First-principles data

r²SCAN gives the (10-11) surface of Sr3Ag2 in R-3 a work function φ of 2.7 eV.
r²SCAN gives ZrAgBe in Cmcm a G-modulus of 60 GPa and a Young modulus of 155 GPa.
r²SCAN gives Fe5Co2 in R-3m a volume of 12 Å3/atom.
r²SCAN predicts that a (100)-oriented BaTe$_{3}$ surface in P$\bar{4}$2$_{1}$m has an EA (semi-local DFT) of 4.33 eV and a semilocal IP of 5.46 eV.
r2SCAN+rVV10 predicts that La$_{2}$SnI$_{8}$ in C2/m has a volume of 41 Å3/atom.
PBEsol against the same mixture relaxed again gives PtAg$_{6}$ in R$\bar{3}$m (compare: mixture) a PBEsol energy relative to the mixture of competing phases of 57 meV per atom.
r²SCAN predicts that LaCu$_{4}$Al$_{6}$ in P$\bar{6}$m2 has a G-modulus of 66 GPa and a Young modulus of 164 GPa.
r2SCAN+rVV10 gives Pb2TeSe in R-3m a bulk modulus B$_{0}$ of 49 GPa.
r²SCAN gives the (001) surface of BiThTe in P4/nmm (remark: on (001), O next to Th, H to Te) an E$_{a}$(H$_{2}$O* dissociation, r2SCAN) of 1.11 eV, a dissociative adsorption barrier of gas-phase H$_{2}$O (r2SCAN) of 0.27 eV, a r²SCAN co-adsorption energy of adjacent H$_{2}$O fragments of -0.16 eV and a r2SCAN saddle-point energy for H$_{2}$O dissociation of 0.27 eV.
r2SCAN+rVV10 predicts that PbLa$_{4}$Se$_{3}$ in I4/mmm has a mass per unit volume of 6.86 g/cc, a signed distance to the hull of all other phases (positive above) of 1 meV per atom, an atomization energy per atom of 5.43 eV atom⁻¹ and a density of states at the Fermi level of 0.41 per eV per atom.
HSE06+D3 gives Bi$_{4}$As$_{2}$Se$_{3}$ in P$\bar{3}$m1 an enthalpy of formation of -0.2 eV atom⁻¹.
r2SCAN+rVV10 gives KZr$_{2}$Te$_{6}$ in Immm a volume of 31 Å3/atom.
r²SCAN predicts that BaSe$_{3}$ in P$\bar{4}$2$_{1}$m has a bulk modulus B$_{0}$ of 33 GPa.
G0W0 from r2SCAN predicts that GaSb (start: r²SCAN) has a minimum direct G0W0 band gap (r2SCAN starting point) of 0.92 eV and an offset of the smallest direct gap above the band gap in G0W0 starting from r2SCAN of 0.00 eV. Experimentally, GaSb (F-43m) has a band gap of 0.72 eV (cubic, 300 K).
r²SCAN predicts that CsCl-type CaPd in Pm-3m has a net magnetization of 0.0 Bohr magnetons per atom.
r²SCAN gives Th$_{2}$Al$_{3}$Si$_{4}$ in Cmce a bulk modulus B$_{0}$ of 98 GPa.